Simulation summary

1. LaY3Si4 (space group Amm2, no. 38): HISS+SOC calculated band gap 0.00 eV
2. Pt7Sn3(100) (space group C2/m, no. 12), 7.6 Å film: N12 calculated band gap 0.00 eV
3. La4HfAs5(110) (space group I4, no. 79), 13.3 Å film: r²SCAN calculated band gap 0.00 eV
4. Ca2PdPtO6 (space group P312, no. 149): HSE06 calculated band gap 3.09 eV
5. CaAgSb (space group Pnma, no. 62): r²SCAN+D3(BJ)-ATM calculated band gap 0.15 eV
6. ordered Hg0.2Zn0.8S0.4Te0.6(010) (space group Cm, no. 8), 8.3 Å film: HSE06 calculated band gap 2.45 eV
7. Mg6AuBi2 (space group P-62m, no. 189): HSE06 calculated band gap 0.00 eV
8. AgAlO2 (space group I-42d, no. 122): HSE06 calculated band gap 2.32 eV [measured: AgAlO2 (β, cristobalite type): band gap 2.95 eV]
9. Sr4RhAg, (010) film, about 14 Å thick (on the ordered crystal's own axes): vdW-DF-C09 calculated band gap 0.00 eV
10. Rh5Cu(010) (space group C2/m, no. 12), 5.6 Å film: HISS calculated band gap 0.00 eV
11. La2Zn6Ge3 (space group P-62m, no. 189): HSEsol calculated band gap 0.00 eV
12. AuPd2InSn2(10-10) (space group P-3m1, no. 164), 7.9 Å film: HSE06 calculated band gap 0.00 eV
13. In2Si2TeS5, sheet: HSE06 calculated band gap 2.51 eV
14. Cs3H2F(001) (space group Immm, no. 71), 6.5 Å film: SCAN+rVV10 calculated band gap 2.32 eV
15. HfZr2S3Se3 (space group R3, no. 146), two-dimensional structure, 1 layer: HISS+SOC calculated band gap 1.68 eV
16. MgZr2, slab cut parallel to the (10-11) plane, about 14 Å thick, with Cd for the outermost Mg: LDA calculated band gap 0.00 eV
17. LiScI4 (space group C2/m, no. 12), two-dimensional structure, 2 layers: sX-LDA calculated band gap 2.34 eV
18. Sr2Ni3 (space group P-3m1): HSE03 calculated band gap 0.00 eV
19. TaNb2Co9, slab cut parallel to the (0001) plane, about 12 Å thick (on the ordered crystal's own axes), with Al for the outermost Co: HSE06 calculated band gap 0.00 eV
20. Na3YCl6 (space group R-3, no. 148): HSE06 calculated band gap 6.85 eV
21. Y3CuGa2Al3 (space group P-62m), (10-10) surface, 17.9 Å film: GGA-PBEsol calculated band gap 0.00 eV
22. AuIn (space group P63/mmc), (10-10) surface, 3.7 Å film: r²SCAN+SOC calculated band gap 0.00 eV [measured: bulk AuIn (phase not stated): band gap 0 eV (a metal, no gap)]
23. Zr2CoSi2 (space group C2/m, no. 12): r²SCAN calculated band gap 0.00 eV
24. Ti4AuAg (space group P4/mmm, no. 123): r²SCAN calculated band gap 0.00 eV